{"formula": "Ru at the coincidence interface of Ir(111) with Ta-terminated WC-type TaN(0001)", "case": "one solute atom per 1.02 nm², matched at 16:13 surface cells, rotated by 13.9°, TaN strained by 2.7% and 2.7%", "xc": "RPBE", "remark": "the same calculation in r2SCAN missed its lab check; an idealized interface, with no sites tried inside the TaN; the conductor would break within itself first", "Rice-Wang change in cleavage work per impurity atom (negative when embrittling), impurity left on the Ir side of the cleaved interface [eV]": -0.13}
{"formula": "RuAl (CsCl prototype), Σ3 (111)[1-10] symmetric tilt grain boundary, Ta on Ru site", "case": "A = 0.62 nm² per solute", "xc": "r2SCAN", "remark": "not checked against measurements; the fracture surfaces are metastable", "Rice-Wang embrittlement energy per solute atom, signed negative for embrittlers and positive for cohesion enhancers, solute not redistributed after cleavage [eV]": -0.18, "W_sep(segregated) − W_sep(clean), as-cleaved solute position [J/m2]": -0.05, "surface segregation energy from a substitutional site in bulk RuAl, solute left at its as-cleaved site (negative if bound) [eV]": -0.62}
{"formula": "interfacial Cl at coincident Ru(0001)/low-quartz SiO2(0001) (O-terminated)", "case": "Γ = 1/0.82 atoms/nm², 13:4 interface supercell, twisted by 13.9°, SiO2 lattice strained -0.9% and -0.9%", "xc": "PBEsol", "remark": "the same calculation in r2SCAN missed its lab check; an idealized interface, with no sites tried inside the SiO2; a lower, rearranged form isn't counted; may depend strongly on the coverage; the fracture surfaces are metastable; the bare oxygen-rich face may have a lower form", "Rice-Wang change in cleavage work per impurity atom (negative when embrittling), impurity left on the Ru side of the cleaved interface [eV]": -2.54}
{"formula": "Ru occupying a Co site at the coincidence-site-lattice Σ5 (310)[001] symmetric tilt boundary in fluorite CoSi2", "case": "A = 0.89 nm² per solute", "xc": "r2SCAN", "remark": "not checked against measurements; the host has moments that may be an artifact; the fracture surfaces are metastable", "Rice-Wang embrittlement energy per solute atom, signed negative for embrittlers and positive for cohesion enhancers, solute not redistributed after cleavage [eV]": 0.13, "W_sep(segregated) − W_sep(clean), as-cleaved solute position [J/m2]": 0.02, "surface segregation energy from a substitutional site in bulk CoSi2, solute left at its as-cleaved site (negative if bound) [eV]": -1.21}
{"formula": "Ir at the coincidence interface of Mo(001) with TiN(001)", "case": "one solute atom per 0.79 nm², matched at 8:9 surface cells, rotated by 45°, TiN strained by -0.7% and -0.7%", "xc": "RPBE", "remark": "the same calculation in r2SCAN missed its lab check; an idealized interface, with no sites tried inside the TiN", "Rice-Wang change in cleavage work per impurity atom (negative when embrittling), impurity left on the Mo side of the cleaved interface [eV]": 1.10}
{"formula": "In at the Σ3 (112)[1-10] symmetric tilt grain boundary in fcc Rh", "case": "one solute atom per 0.71 nm²", "xc": "RPBE", "remark": "only its sign in r2SCAN was checked against measurements", "Rice-Wang embrittlement energy per solute atom, signed negative for embrittlers and positive for cohesion enhancers, solute not redistributed after cleavage [eV]": -0.47}
{"formula": "Cr at the Cu/TaN coincidence phase boundary, (111) plane of Cu against the Ta-terminated (0001) plane of WC-type TaN", "case": "Γ = 1/0.66 atoms/nm², 4:3 interface supercell, twisted by 30°, TaN lattice strained -0.6% and -0.6%", "xc": "r2SCAN", "remark": "this method missed its lab check; an idealized interface, with no sites tried inside the TaN; the host has moments that may be an artifact; the conductor would break within itself first", "Rice-Wang embrittlement energy per solute atom, signed negative for embrittlers and positive for cohesion enhancers, solute ending up on the TaN fracture surface [eV]": -0.31, "areal change in work of separation caused by the solute (negative if embrittling), solute on the TaN fracture surface [J/m2]": -0.07}
{"formula": "Al substituting for Ni at the coincidence interface of Si-terminated NiSi2(111) with Ta-terminated WC-type TaN(0001)", "case": "one solute atom per 0.88 nm², matched at 7:12 surface cells, rotated by 10.9°, TaN strained by -1% and -1%", "xc": "r2SCAN", "remark": "this method missed its lab check; an idealized interface, with no sites tried inside the TaN; the host has moments that may be an artifact; the conductor would break within itself first", "Rice-Wang embrittlement energy per solute atom, signed negative for embrittlers and positive for cohesion enhancers, solute ending up on the TaN fracture surface [eV]": 0.33, "areal change in work of separation caused by the solute (negative if embrittling), solute on the TaN fracture surface [J/m2]": 0.06}
{"formula": "Mg at the Σ13 (31-40)[0001] symmetric tilt grain boundary in hcp Ru", "case": "one solute atom per 0.83 nm²", "xc": "r2SCAN", "remark": "only its sign was checked against measurements; the host has moments that may be an artifact", "ΔW_sep per solute atom (Rice-Wang), solute at the most stable site of either fracture surface, negative for embrittlement [eV]": -1.00, "ΔW_sep (solute at its lowest-energy fracture-surface site) [J/m2]": -0.19}
{"formula": "Na at the bcc Mo Σ9 (114)[1-10] symmetric tilt GB", "case": "A = 0.84 nm² per solute", "xc": "PBEsol", "remark": "only its sign in r2SCAN was checked against measurements", "Rice-Wang embrittlement energy per solute atom, signed negative for embrittlers and positive for cohesion enhancers, solute not redistributed after cleavage [eV]": -1.95}
{"formula": "interfacial Cr in the Rh(111)/SiO2(0001) coincidence interface (crystalline SiO2, α-quartz structure, O-terminated)", "case": "Γ = 1/0.81 atoms/nm², 13:4 interface supercell, twisted by 13.9°, SiO2 lattice strained -1.5% and -1.5%", "xc": "PBEsol", "remark": "the same calculation in r2SCAN missed its lab check; an idealized interface, with no sites tried inside the SiO2; the fracture surfaces are metastable; the bare oxygen-rich face may have a lower form", "Rice-Wang change in cleavage work per impurity atom (negative when embrittling), impurity left on the Rh side of the cleaved interface [eV]": 1.67}
{"formula": "interstitial B at the coincidence interface of Pnma NiSi(010) with Ta-terminated WC-type TaN(0001)", "case": "Γ = 1/1.42 atoms/nm², 5:19 interface supercell, twisted by 7.4°, TaN lattice strained 3.5% and -3%", "xc": "RPBE", "remark": "the same calculation in r2SCAN missed its lab check; an idealized interface, with no sites tried inside the TaN; the conductor would break within itself first", "Rice-Wang embrittlement energy per solute atom, signed negative for embrittlers and positive for cohesion enhancers, solute ending up on the NiSi fracture surface [eV]": 0.00}
{"formula": "Cu substituting for Ti at the Σ13 (510)[001] symmetric tilt grain boundary in rock-salt TiN", "case": "A = 0.91 nm² per solute", "xc": "RPBE", "remark": "not checked against measurements", "ΔW_sep per solute atom (Rice-Wang), solute at the most stable site of either fracture surface, negative for embrittlement [eV]": -0.62}
{"formula": "Sn at the fcc Ir Σ5 (310)[001] symmetric tilt GB", "case": "A = 0.94 nm² per solute", "xc": "r2SCAN", "remark": "only its sign was checked against measurements", "ΔW_sep per solute atom (Rice-Wang), solute at the most stable site of either fracture surface, negative for embrittlement [eV]": -1.98, "ΔW_sep (solute at its lowest-energy fracture-surface site) [J/m2]": -0.34}
{"formula": "substitutional Sb at a Si site of the coincidence interface joining Si-terminated CoSi2(111) to body-centred cubic Ta(110)", "case": "solute coverage 1 atom per 1.22 nm², 5:8 coincidence cell, 24.7° rotation, Ta strained 0.5% and -1.5%", "xc": "PBEsol", "remark": "the same calculation in r2SCAN missed its lab check; an idealized interface, with no sites tried inside the Ta; the conductor would break within itself first", "Rice-Wang embrittlement energy per solute atom, signed negative for embrittlers and positive for cohesion enhancers, solute ending up on the CoSi2 fracture surface [eV]": -2.24}
{"formula": "C at the Σ13 (431)[-111] symmetric tilt grain boundary in bcc W", "case": "one solute atom per 1.02 nm²", "xc": "r2SCAN", "remark": "only its sign was checked against measurements", "ΔW_sep per solute atom (Rice-Wang), solute at the most stable site of either fracture surface, negative for embrittlement [eV]": -0.06, "ΔW_sep (solute at its lowest-energy fracture-surface site) [J/m2]": -0.01}
{"formula": "zirconium at the coincidence-lattice interface of rhodium (111) with the titanium-terminated (111) face of TiN", "case": "Γ = 1/1.00 atoms/nm², 16:13 interface supercell, twisted by 13.9°, TiN lattice strained -0.4% and -0.4%", "xc": "r2SCAN", "remark": "this method missed its lab check; an idealized interface, with no sites tried inside the TiN; the conductor would break within itself first", "Rice-Wang change in cleavage work per impurity atom (negative when embrittling), impurity left on the Rh side of the cleaved interface [eV]": -0.35, "change in work of separation per unit area (solute on the Rh fracture surface) [J/m2]": -0.06}
{"formula": "interstitial N at the coincidence interface of Si-terminated NiSi2(111) with N-terminated TiN(111)", "case": "Γ = 1/0.88 atoms/nm², 7:12 interface supercell, twisted by 10.9°, TiN lattice strained -2.8% and -2.8%", "xc": "RPBE", "remark": "the same calculation in r2SCAN missed its lab check; an idealized interface, with no sites tried inside the TiN; the fracture surfaces are metastable; the conductor would break within itself first", "Rice-Wang embrittlement energy per solute atom, signed negative for embrittlers and positive for cohesion enhancers, solute ending up on the NiSi2 fracture surface [eV]": -0.34}
{"formula": "C54 TiSi2(001)/Ru(0001) coincidence interface with W at a substitutional Si site", "case": "1 solute atom per 0.79 nm², 1:3 surface cell match, 29.9° rotation, Ru strained by 2% and 1.4%, a < b < c setting", "xc": "PBEsol", "remark": "the same calculation in r2SCAN missed its lab check; an idealized interface, with no sites tried inside the Ru; the conductor would break within itself first", "Rice-Wang embrittlement energy per solute atom, signed negative for embrittlers and positive for cohesion enhancers, solute ending up on the TiSi2 fracture surface [eV]": -0.66}
{"formula": "titanium substituting for aluminum at the coincidence interface of NiAl(110) with two graphene layers", "case": "1 solute per 1.04 nm², 9:20 surface-cell coincidence, twist 30°, graphene strain 0.8% and -1.2%", "xc": "rev-vdW-DF2", "remark": "the same calculation in r2SCAN missed its lab check; an idealized interface, with no sites tried inside the graphene", "Rice-Wang embrittlement energy per solute atom, signed negative for embrittlers and positive for cohesion enhancers, solute ending up on the NiAl fracture surface [eV]": 0.00}
{"formula": "Sn_Al substitutional defect at the (112) symmetric [1-10]-tilt grain boundary in θ-CuAl2", "case": "A = 0.83 nm² per solute", "xc": "PBEsol", "remark": "not checked against measurements; the fracture surfaces are metastable", "Rice-Wang embrittlement energy per solute atom, signed negative for embrittlers and positive for cohesion enhancers, solute not redistributed after cleavage [eV]": -0.54}
{"formula": "substitutional Ru on a Ti site at the C54 TiSi2(001)/Si-terminated 3C-SiC(111) coincidence interface", "case": "solute density one per 0.59 nm², 3:7 coincidence cell, 10.7° rotation, SiC strained by 1.6% and 1%, cell setting with a shortest and c longest", "xc": "RPBE", "remark": "the same calculation in r2SCAN missed its lab check; an idealized interface, with no sites tried inside the SiC; includes a transfer of charge that parted faces wouldn't have", "Rice-Wang embrittlement energy per solute atom, signed negative for embrittlers and positive for cohesion enhancers, solute ending up on the SiC fracture surface [eV]": 2.17}
{"formula": "H at the coincidence-site interface formed by Cu(111) and wurtzite-type AlN(000-1) with N termination", "case": "Γ = 1/0.72 atoms/nm², 13:9 interface supercell, twisted by 13.9°, AlN lattice strained -2.2% and -2.2%", "xc": "PBEsol", "remark": "the same calculation in r2SCAN missed its lab check; an idealized interface, with no sites tried inside the AlN; the cell's two interfaces act on each other across the thin layer; the fracture surfaces are metastable; the conductor would break within itself first", "Rice-Wang change in cleavage work per impurity atom (negative when embrittling), impurity left on the Cu side of the cleaved interface [eV]": 0.24}
{"formula": "interstitial F at the coincidence interface of tetragonal MoSi2(110) with N-terminated TiN(111)", "case": "Γ = 1/0.71 atoms/nm², 4:9 interface supercell, twisted by 0.1°, TiN lattice strained 0.9% and 0.6%", "xc": "RPBE", "remark": "the same calculation in r2SCAN missed its lab check; an idealized interface, with no sites tried inside the TiN; the fracture surfaces are metastable", "Rice-Wang embrittlement energy per solute atom, signed negative for embrittlers and positive for cohesion enhancers, solute ending up on the MoSi2 fracture surface [eV]": -2.29}
{"formula": "RhAl (CsCl prototype), Σ5 (310)[001] symmetric tilt GB, Zr on Al site", "case": "A = 0.84 nm² per solute", "xc": "r2SCAN", "remark": "not checked against measurements", "Rice-Wang embrittlement energy per solute atom, signed negative for embrittlers and positive for cohesion enhancers, solute not redistributed after cleavage [eV]": 0.24, "W_sep(segregated) − W_sep(clean), as-cleaved solute position [J/m2]": 0.05, "surface segregation energy from a substitutional site in bulk RhAl, solute left at its as-cleaved site (negative if bound) [eV]": -0.96}
{"formula": "Cl segregant at the O-terminated Cu(111)/α-Al2O3(0001) coincidence interface", "case": "Γ = 1/0.72 atoms/nm², 13:4 interface supercell, twisted by 13.9°, Al2O3 lattice strained -4.2% and -4.2%", "xc": "PBEsol", "remark": "the same calculation in r2SCAN missed its lab check; an idealized interface, with no sites tried inside the Al2O3; the conductor would break within itself first; the fracture surfaces are metastable; the bare oxygen-rich face may have a lower form", "Rice-Wang change in cleavage work per impurity atom (negative when embrittling), impurity left on the Cu side of the cleaved interface [eV]": -3.25}
{"formula": "Ar at the Cu(111)/Ta2N(0001) coincidence interface (trigonal Ta2N, Ta-terminated)", "case": "Γ = 1/0.72 atoms/nm², 13:9 interface supercell, twisted by 13.9°, Ta2N lattice strained -1.2% and -1.2%", "xc": "RPBE", "remark": "the same calculation in r2SCAN missed its lab check; an idealized interface, with no sites tried inside the Ta2N; the conductor would break within itself first", "Rice-Wang embrittlement energy per solute atom, signed negative for embrittlers and positive for cohesion enhancers, solute ending up on the Ta2N fracture surface [eV]": -5.25}
{"formula": "Ta dopant at the fcc-Cu Σ27[1-10](115) STGB", "case": "A = 1.00 nm² per solute", "xc": "PBEsol", "remark": "only its sign in r2SCAN was checked against measurements", "ΔW_sep per solute atom (Rice-Wang), solute at the most stable site of either fracture surface, negative for embrittlement [eV]": 0.32}
{"formula": "P substituting for Si at the coincidence interface of tetragonal MoSi2(110) with Ta-terminated WC-type TaN(0001)", "case": "one solute atom per 0.71 nm², matched at 4:9 surface cells, rotated by 0.1°, TaN strained by 2.8% and 2.5%", "xc": "PBEsol", "remark": "the same calculation in r2SCAN missed its lab check; an idealized interface, with no sites tried inside the TaN; the conductor would break within itself first", "Rice-Wang embrittlement energy per solute atom, signed negative for embrittlers and positive for cohesion enhancers, solute ending up on the TaN fracture surface [eV]": -0.95}
{"formula": "P-for-Mo substitution at the coincidence interface of O-terminated α-quartz SiO2(0001) on tetragonal MoSi2(110)", "case": "Γ = 1/1.59 atoms/nm², 9:7 interface supercell, twisted by 19°, SiO2 lattice strained 4.4% and 4%", "xc": "PBEsol", "remark": "the same calculation in r2SCAN missed its lab check; an idealized interface, with no sites tried inside the SiO2; the partner has distorted; the conductor would break within itself first; the fracture surfaces are metastable; the bare oxygen-rich face may have a lower form", "Rice-Wang embrittlement energy per solute atom, signed negative for embrittlers and positive for cohesion enhancers, solute ending up on the MoSi2 fracture surface [eV]": -0.82}
{"formula": "Mn at the coincidence interface of Ir(111) with N-terminated wurtzite AlN(000-1)", "case": "one solute atom per 0.77 nm², matched at 4:3 surface cells, rotated by 30°, AlN strained by 1% and 1%", "xc": "PBEsol", "remark": "the same calculation in r2SCAN missed its lab check; an idealized interface, with no sites tried inside the AlN; the fracture surfaces are metastable; includes a transfer of charge that parted faces wouldn't have", "Rice-Wang embrittlement energy per solute atom, signed negative for embrittlers and positive for cohesion enhancers, solute ending up on the AlN fracture surface [eV]": -1.16}
{"formula": "interfacial carbon interstitial in coincidence-matched Al3Sc(111)/TiN(111) with the TiN slab terminated by N", "case": "Γ = 1/0.87 atoms/nm², 1:4 interface supercell, twisted by 0°, TiN lattice strained -3.4% and -3.4%", "xc": "RPBE", "remark": "the same calculation in r2SCAN missed its lab check; an idealized interface, with no sites tried inside the TiN; the conductor would break within itself first", "Rice-Wang embrittlement energy per solute atom, signed negative for embrittlers and positive for cohesion enhancers, solute ending up on the Al3Sc fracture surface [eV]": -0.47}